Relaxed structures from a DFT study of the Cd vacancy at the Te core of the 30° Shockley partial in CdTe (F-43m)

They can include metastable forms and reference structures, such as a clean host or a free molecule. Learned potentials proposed many of the starting structures, and made any amorphous part.

The defect in the dipole's cell (Cd287Te288, charge +2), relaxed in r2SCAN:
575
Lattice="24.8616 -22.7179 1.0841 23.4425 22.7179 -1.3517 0 0 18.5481" pbc="T T T"
Cd 33.167 11.844 -0.657
Cd 17.093 11.78 -0.561
Te 17.132 14.637 -0.554
Te 27.873 7.083 -0.46
Cd 22.459 7.984 -0.459
Cd 30.531 8.049 -0.53
Te 22.467 10.83 -0.492
Te 30.507 10.875 -0.546
Cd 25.142 11.793 -0.488
Te 25.175 14.634 -0.456
Cd 19.825 15.565 -0.469
Cd 27.849 15.605 -0.495
Cd 27.946 4.255 -0.369
Te 19.897 18.415 -0.381
Te 27.917 18.441 -0.402
Cd 22.593 19.377 -0.353
Cd 33.461 0.511 -0.151
Cd 31.091 -3.345 0.09
Cd 17.284 0.378 0.123
Te 36.621 -4.191 0.193
Cd 36.6 -7.074 0.309
Cd 15.007 -3.341 0.536
Cd 12.401 -7.122 0.62
Cd 39.335 -3.378 0.605
Te 12.368 -4.327 0.745
Te 9.728 -8.057 0.755
Cd 7.143 -3.267 0.881
Te 39.595 -0.502 0.922
Te 47.619 -0.497 0.883
Cd 44.965 0.465 0.933
Te 7.305 -0.443 1.057
Cd 4.659 0.506 1.091
Te 14.762 -0.564 1.236
Te 4.885 3.337 1.324
Cd 7.604 4.244 1.334
Cd 39.952 4.362 1.328
Te 7.659 7.104 1.431
Te 39.927 7.165 1.413
Te 13.026 3.075 1.529
Cd 10.354 8.038 1.516
Cd 37.225 0.751 1.566
Te 37.246 3.506 1.639
Cd 34.523 8.102 1.634
Cd 13.066 11.819 1.62
Cd 15.57 4.201 1.687
Te 15.75 7.054 1.703
Te 34.514 10.915 1.655
Te 31.881 7.105 1.789
Cd 18.432 7.985 1.8
Te 18.446 10.839 1.761
Te 26.499 10.867 1.829
Cd 21.128 11.781 1.823
Cd 29.168 11.829 1.776
Te 21.167 14.629 1.848
Te 29.183 14.661 1.817
Te 21.259 3.305 1.902
Cd 23.928 4.255 1.948
Cd 31.919 4.284 1.867
Te 23.85 7.086 1.864
Cd 26.522 8.033 1.855
Cd 23.85 15.586 1.866
Cd 26.611 19.403 1.925
Te 29.289 3.289 1.96
Te 23.926 18.429 1.958
Cd 21.659 0.508 2.127
Te 19.056 -0.556 2.156
Te 26.847 -0.489 2.17
Te 34.849 -0.499 2.181
Cd 29.502 0.464 2.158
Te 24.376 -4.261 2.369
Te 32.485 -4.256 2.426
Cd 27.048 -3.322 2.357
Te 21.726 -19.423 2.522
Cd 24.411 -18.447 2.45
Te 24.476 -15.61 2.534
Cd 27.162 -14.66 2.502
Te 27.178 -11.816 2.522
Cd 29.863 -10.878 2.531
Te 21.784 -8.042 2.543
Te 29.847 -8.029 2.484
Cd 24.458 -7.099 2.478
Cd 32.535 -7.117 2.538
Cd 19.091 -3.374 2.451
Cd 35.179 -3.365 2.475
Cd 19.174 -14.633 2.628
Te 35.238 -11.822 2.601
Cd 21.823 -10.876 2.571
Te 37.947 -8.028 2.643
Te 16.513 -4.504 2.621
Te 19.143 -11.812 2.672
Cd 16.462 -7.318 2.688
Cd 40.648 -7.143 2.845
Cd 13.761 -10.928 2.85
Te 13.761 -8.115 2.897
Te 40.706 -4.278 2.925
Cd 43.423 -3.363 3.021
Cd 11.076 -3.153 3.043
Te 11.248 -0.377 2.985
Cd 8.408 -7.082 3.073
Te 8.448 -4.259 3.182
Te 43.607 -0.515 3.238
Cd 40.99 0.509 3.248
Te 3.331 -0.472 3.419
Cd 8.674 0.527 3.388
Cd 0.666 0.478 3.473
Te 41.187 3.313 3.633
Te 8.953 3.359 3.67
Cd 11.71 4.278 3.658
Cd 38.585 8.085 3.748
Te 11.691 7.113 3.858
Te 35.894 7.198 3.942
Te 15.195 -0.716 4.013
Te 17.201 3.298 4.019
Cd 35.849 4.402 3.973
Cd 14.389 8.003 4
Te 14.409 10.865 3.953
Cd 33.169 11.853 3.983
Te 19.815 7.08 4.131
Cd 30.529 8.055 4.11
Te 22.481 10.857 4.147
Te 30.51 10.884 4.092
Cd 17.098 11.783 4.072
Te 17.133 14.64 4.082
Cd 27.859 15.607 4.145
Te 33.272 3.317 4.193
Cd 19.873 4.244 4.199
Te 27.871 7.087 4.178
Cd 22.495 8.017 4.181
Cd 25.158 11.807 4.152
Te 25.185 14.647 4.183
Cd 19.827 15.565 4.166
Te 27.922 18.448 4.246
Te 25.281 3.298 4.284
Cd 27.939 4.257 4.27
Te 19.895 18.415 4.253
Cd 22.59 19.377 4.276
Cd 17.745 0.555 4.362
Te 22.87 -0.485 4.508
Te 30.852 -0.504 4.496
Cd 25.527 0.474 4.495
Cd 33.469 0.512 4.493
Cd 28.423 -18.444 4.733
Te 28.412 -4.259 4.689
Cd 23.056 -3.316 4.696
Cd 31.093 -3.341 4.731
Te 25.73 -19.404 4.764
Cd 20.432 -18.443 4.847
Te 28.497 -15.602 4.819
Cd 31.193 -14.665 4.83
Cd 25.833 -10.877 4.838
Te 25.804 -8.036 4.803
Cd 28.483 -7.103 4.796
Te 20.399 -4.291 4.794
Te 36.619 -4.197 4.831
Cd 15.107 -3.526 4.835
Te 20.47 -15.614 4.941
Cd 23.152 -14.657 4.856
Te 23.152 -11.821 4.889
Te 31.213 -11.813 4.853
Cd 33.909 -10.899 4.93
Te 33.912 -8.032 4.866
Cd 20.453 -7.125 4.876
Cd 36.596 -7.082 4.947
Cd 17.812 -10.923 5.024
Te 17.795 -8.1 5.045
Te 15.122 -11.818 5.164
Cd 12.419 -7.163 5.21
Te 12.442 -4.339 5.236
Cd 39.333 -3.381 5.244
Cd 12.736 0.449 5.165
Te 9.735 -8.041 5.384
Cd 7.161 -3.344 5.528
Te 47.614 -0.497 5.51
Te 39.598 -0.504 5.562
Cd 44.961 0.468 5.565
Te 7.335 -0.48 5.699
Cd 4.656 0.491 5.745
Te 13.073 3.201 5.998
Te 4.903 3.325 5.971
Cd 7.603 4.29 5.957
Cd 39.951 4.36 5.97
Te 7.659 7.125 6.085
Te 39.928 7.164 6.055
Cd 37.229 0.75 6.21
Cd 10.379 7.98 6.213
Te 37.247 3.506 6.28
Cd 15.756 4.143 6.291
Te 15.74 7.011 6.328
Cd 34.528 8.114 6.269
Te 34.527 10.929 6.289
Cd 13.063 11.811 6.263
Te 31.886 7.111 6.425
Cd 18.417 7.978 6.434
Te 18.437 10.831 6.398
Cd 29.182 11.853 6.414
Te 21.232 3.294 6.548
Cd 31.919 4.289 6.503
Te 23.851 7.076 6.504
Cd 26.522 8.037 6.495
Te 26.513 10.875 6.467
Cd 21.121 11.776 6.462
Te 21.16 14.624 6.486
Te 29.223 14.692 6.452
Cd 23.842 15.58 6.504
Te 29.288 3.293 6.596
Cd 23.912 4.239 6.59
Te 23.909 18.424 6.592
Cd 26.586 19.4 6.565
Te 18.802 -0.525 6.773
Te 26.85 -0.491 6.831
Te 34.853 -0.499 6.826
Cd 21.477 0.474 6.785
Cd 29.504 0.469 6.806
Te 24.388 -4.263 7.026
Cd 27.06 -3.324 7.006
Cd 24.405 -18.445 7.083
Cd 27.155 -14.655 7.133
Te 29.845 -8.028 7.121
Cd 24.464 -7.101 7.126
Te 32.485 -4.254 7.066
Cd 19.013 -3.371 7.082
Cd 35.18 -3.367 7.114
Te 21.722 -19.42 7.16
Te 24.471 -15.609 7.171
Te 27.172 -11.813 7.159
Cd 21.829 -10.875 7.219
Cd 29.857 -10.877 7.161
Te 21.79 -8.042 7.203
Cd 32.532 -7.114 7.17
Cd 19.178 -14.647 7.278
Te 35.248 -11.868 7.257
Te 19.155 -11.826 7.339
Te 37.947 -8.037 7.281
Cd 16.415 -7.119 7.328
Te 16.345 -4.281 7.275
Cd 13.769 -10.88 7.487
Te 13.748 -8.057 7.543
Cd 40.647 -7.148 7.482
Te 40.707 -4.282 7.561
Cd 11.35 -3.343 7.644
Cd 8.452 -7.028 7.714
Cd 43.424 -3.365 7.658
Te 8.594 -4.183 7.806
Te 12.15 -0.561 7.791
Te 43.613 -0.517 7.875
Cd 40.996 0.508 7.886
Te 3.307 -0.475 8.056
Cd 0.644 0.48 8.104
Cd 8.175 0.698 8.077
Te 9 3.338 8.297
Te 41.191 3.313 8.272
Cd 11.834 4.001 8.418
Cd 38.582 8.101 8.381
Te 11.722 6.911 8.504
Cd 35.846 4.409 8.61
Te 35.893 7.206 8.579
Cd 14.376 7.955 8.638
Te 14.4 10.822 8.586
Cd 33.158 11.83 8.615
Te 17.127 3.33 8.73
Cd 30.522 8.043 8.745
Te 30.498 10.871 8.729
Cd 17.085 11.767 8.71
Te 17.126 14.627 8.719
Te 33.27 3.319 8.83
Cd 19.851 4.228 8.849
Te 19.797 7.065 8.766
Te 27.864 7.078 8.816
Cd 22.483 8.003 8.815
Te 22.476 10.845 8.781
Cd 25.154 11.798 8.786
Te 25.182 14.639 8.816
Cd 19.819 15.56 8.804
Cd 27.856 15.6 8.774
Te 25.267 3.29 8.923
Cd 27.928 4.247 8.906
Te 19.893 18.411 8.892
Te 27.923 18.44 8.862
Cd 22.588 19.374 8.92
Cd 17.533 0.586 9.009
Te 14.61 -0.689 9.137
Te 22.794 -0.486 9.126
Te 30.849 -0.504 9.142
Cd 25.466 0.464 9.122
Cd 33.466 0.514 9.134
Te 28.413 -4.261 9.339
Cd 23.024 -3.314 9.325
Te 25.723 -19.405 9.395
Cd 28.411 -18.443 9.365
Te 28.485 -15.602 9.449
Cd 28.485 -7.106 9.438
Te 20.354 -4.263 9.412
Cd 31.094 -3.342 9.373
Cd 20.435 -18.442 9.491
Cd 23.153 -14.654 9.499
Cd 31.166 -14.644 9.472
Te 23.154 -11.818 9.539
Te 31.21 -11.799 9.485
Cd 25.834 -10.876 9.482
Te 25.805 -8.034 9.451
Te 33.913 -8.023 9.497
Cd 20.429 -7.104 9.514
Te 36.622 -4.2 9.468
Te 20.473 -15.612 9.593
Cd 17.797 -10.87 9.647
Cd 33.906 -10.883 9.551
Te 17.757 -8.04 9.65
Cd 36.601 -7.083 9.585
Cd 14.962 -3.513 9.653
Te 15.118 -11.8 9.797
Cd 12.39 -7.203 9.891
Cd 39.335 -3.383 9.881
Te 9.705 -8.065 10.028
Te 12.331 -4.381 10.057
Cd 7.167 -3.357 10.12
Te 39.597 -0.506 10.195
Te 47.624 -0.5 10.156
Cd 44.968 0.459 10.206
Te 7.266 -0.502 10.399
Cd 4.601 0.491 10.4
Te 4.897 3.323 10.59
Cd 7.594 4.287 10.613
Cd 39.953 4.372 10.603
Te 7.658 7.124 10.695
Te 39.927 7.176 10.688
Cd 37.233 0.758 10.84
Cd 10.378 7.987 10.775
Te 13.126 3.211 10.879
Te 37.249 3.513 10.913
Cd 34.522 8.111 10.908
Te 34.519 10.926 10.927
Cd 13.069 11.797 10.897
Te 15.757 7.066 10.988
Te 18.444 10.847 11.037
Cd 15.777 4.225 11.086
Cd 31.911 4.283 11.14
Te 23.834 7.063 11.142
Te 31.881 7.106 11.061
Cd 18.444 7.998 11.083
Cd 26.506 8.015 11.134
Te 26.49 10.851 11.106
Cd 21.13 11.784 11.098
Cd 29.159 11.814 11.057
Te 21.166 14.631 11.121
Te 29.168 14.646 11.094
Cd 23.85 15.585 11.139
Te 21.212 3.287 11.189
Te 29.278 3.288 11.233
Cd 23.894 4.225 11.228
Te 23.927 18.428 11.225
Cd 26.613 19.402 11.202
Te 18.666 -0.483 11.407
Cd 21.371 0.454 11.397
Cd 29.468 0.462 11.437
Te 26.807 -0.491 11.457
Te 34.861 -0.498 11.458
Cd 13.56 0.45 11.509
Cd 27.031 -3.324 11.64
Cd 24.411 -18.451 11.724
Te 24.352 -4.25 11.663
Te 32.493 -4.257 11.702
Cd 18.987 -3.316 11.704
Te 21.729 -19.429 11.796
Te 24.477 -15.615 11.807
Cd 27.159 -14.661 11.775
Te 27.181 -11.819 11.794
Cd 29.863 -10.88 11.806
Te 21.767 -8.019 11.84
Te 29.852 -8.032 11.758
Cd 24.446 -7.089 11.761
Cd 32.538 -7.117 11.808
Cd 35.185 -3.365 11.75
Cd 19.169 -14.607 11.912
Te 35.248 -11.866 11.864
Cd 21.816 -10.855 11.855
Te 37.948 -8.048 11.916
Te 19.134 -11.782 11.97
Cd 16.414 -7.135 11.986
Te 16.354 -4.303 11.956
Cd 13.763 -10.894 12.134
Cd 40.647 -7.153 12.12
Te 13.749 -8.075 12.201
Te 40.705 -4.286 12.199
Cd 43.421 -3.369 12.297
Cd 8.395 -7.113 12.369
Cd 11.058 -3.299 12.407
Te 8.406 -4.284 12.47
Te 43.607 -0.52 12.51
Cd 40.992 0.508 12.519
Te 11.121 -0.487 12.597
Te 3.326 -0.475 12.734
Cd 8.538 0.607 12.714
Cd 0.661 0.475 12.753
Te 41.189 3.312 12.903
Te 8.938 3.395 12.945
Cd 38.587 8.102 13.021
Cd 11.693 4.251 13.124
Te 11.698 7.094 13.133
Cd 35.848 4.41 13.245
Te 35.896 7.208 13.215
Te 14.409 10.849 13.234
Cd 14.401 7.984 13.316
Cd 33.165 11.843 13.26
Te 17.202 3.303 13.409
Te 19.806 7.085 13.417
Cd 30.52 8.042 13.384
Te 22.475 10.853 13.421
Te 30.505 10.87 13.368
Cd 17.096 11.776 13.357
Cd 25.152 11.803 13.426
Te 17.132 14.634 13.358
Cd 19.826 15.561 13.442
Cd 27.852 15.609 13.424
Te 33.272 3.321 13.463
Cd 27.918 4.239 13.544
Cd 19.878 4.253 13.51
Te 27.861 7.071 13.453
Cd 22.489 8.013 13.459
Te 25.177 14.642 13.457
Te 19.897 18.411 13.527
Te 27.913 18.445 13.517
Te 25.254 3.286 13.561
Cd 22.594 19.373 13.55
Cd 25.401 0.455 13.746
Te 22.716 -0.472 13.757
Te 30.853 -0.507 13.755
Cd 17.514 0.511 13.845
Cd 33.468 0.515 13.76
Te 14.891 -0.477 13.873
Te 25.735 -19.408 14.032
Cd 28.428 -18.446 14.008
Te 28.413 -4.263 13.959
Cd 22.982 -3.299 13.966
Cd 31.092 -3.343 14.002
Cd 20.434 -18.446 14.118
Te 28.499 -15.605 14.086
Cd 23.155 -14.658 14.129
Cd 31.191 -14.666 14.116
Te 31.216 -11.816 14.122
Cd 25.837 -10.879 14.111
Te 25.808 -8.038 14.07
Te 33.916 -8.035 14.131
Cd 28.487 -7.106 14.068
Te 20.304 -4.224 14.056
Te 36.623 -4.2 14.104
Te 20.475 -15.617 14.206
Te 23.158 -11.822 14.156
Cd 33.912 -10.902 14.18
Cd 20.407 -7.064 14.15
Cd 36.6 -7.084 14.217
Cd 14.975 -3.277 14.244
Cd 17.79 -10.832 14.298
Te 17.738 -8.001 14.331
Te 15.123 -11.799 14.44
Cd 12.4 -7.136 14.53
Cd 39.336 -3.382 14.518
Te 9.725 -8.054 14.673
Te 12.384 -4.32 14.653
Cd 7.14 -3.278 14.817
Te 39.598 -0.504 14.833
Te 47.609 -0.5 14.787
Cd 44.958 0.465 14.838
Te 7.346 -0.45 15.045
Cd 12.39 0.38 15.06
Cd 4.687 0.498 15.066
Te 4.896 3.335 15.241
Cd 39.952 4.359 15.239
Cd 7.605 4.269 15.309
Te 39.93 7.162 15.321
Te 12.968 3.217 15.429
Te 7.659 7.118 15.357
Cd 37.228 0.75 15.476
Te 37.246 3.506 15.549
Cd 10.362 8.02 15.468
Cd 34.528 8.117 15.543
Cd 13.065 11.822 15.536
Te 15.725 6.973 15.637
Te 34.53 10.93 15.566
Cd 15.683 4.081 15.684
Te 31.887 7.109 15.696
Cd 18.395 7.954 15.731
Te 18.431 10.813 15.679
Te 26.495 10.857 15.742
Cd 21.112 11.766 15.739
Cd 29.163 11.823 15.69
Te 29.183 14.655 15.731
Te 21.227 3.29 15.845
Cd 31.918 4.288 15.774
Te 23.841 7.067 15.781
Cd 26.511 8.022 15.771
Te 21.156 14.616 15.761
Cd 23.837 15.576 15.78
Cd 26.587 19.396 15.844
Te 29.287 3.29 15.864
Cd 23.903 4.231 15.879
Te 23.907 18.419 15.867
Te 26.837 -0.495 16.042
Te 34.852 -0.5 16.091
Cd 21.383 0.461 16.107
Cd 29.492 0.464 16.053
Te 24.369 -4.261 16.265
Te 32.487 -4.256 16.334
Cd 27.041 -3.325 16.264
Te 18.698 -0.452 16.252
Te 21.726 -19.423 16.429
Cd 24.41 -18.448 16.354
Te 24.477 -15.612 16.44
Cd 27.162 -14.659 16.407
Te 27.179 -11.816 16.429
Cd 29.864 -10.881 16.437
Te 21.784 -8.036 16.44
Te 29.849 -8.032 16.392
Cd 24.458 -7.098 16.383
Cd 32.536 -7.117 16.436
Cd 35.181 -3.366 16.384
Cd 18.954 -3.279 16.379
Cd 19.178 -14.645 16.535
Te 35.243 -11.836 16.517
Cd 21.83 -10.868 16.478
Te 19.157 -11.824 16.571
Te 37.949 -8.028 16.554
Cd 16.372 -6.995 16.641
Te 16.275 -4.156 16.636
Cd 13.772 -10.87 16.768
Te 13.749 -8.051 16.836
Cd 40.651 -7.143 16.757
Te 40.71 -4.278 16.836
Cd 43.429 -3.363 16.932
Cd 8.406 -7.077 17.003
Cd 11.119 -3.219 16.981
Te 8.461 -4.256 17.106
Te 43.611 -0.515 17.15
Cd 40.994 0.508 17.158
Te 3.296 -0.48 17.338
Cd 8.854 0.435 17.359
Cd 0.643 0.482 17.38
Te 11.489 -0.508 17.496
Te 41.191 3.312 17.542
Te 8.974 3.3 17.587
Cd 38.583 8.084 17.652
Cd 11.727 4.161 17.839
Te 11.698 7.044 17.777
Cd 35.845 4.402 17.881
Te 35.891 7.199 17.852
Cd 14.374 7.992 17.925
Te 14.406 10.856 17.861
Te 17.102 3.183 18.049
Te 19.783 7.02 18.046
Te 33.268 3.317 18.1
Cd 19.775 4.166 18.13
Te 25.291 3.294 18.196
Te 22.884 -0.497 18.345
Te 30.845 -0.507 18.393
Cd 25.535 0.469 18.364
Cd 28.413 -18.438 18.643
Te 20.371 -4.287 18.641
Te 28.409 -4.261 18.594
Cd 23.027 -3.327 18.586
Te 25.722 -19.403 18.67
Te 28.491 -15.596 18.725
Cd 25.838 -10.879 18.75
Te 25.805 -8.036 18.708
Cd 28.485 -7.106 18.704
Cd 20.437 -18.444 18.758
Cd 23.158 -14.658 18.766
Cd 31.183 -14.653 18.756
Te 23.157 -11.821 18.795
Te 31.211 -11.803 18.762
Cd 33.901 -10.871 18.823
Te 33.911 -8.011 18.77
Cd 20.442 -7.116 18.767
Te 20.476 -15.615 18.85
Cd 17.805 -10.909 18.889
Te 17.781 -8.086 18.861
Te 15.123 -11.82 19.064
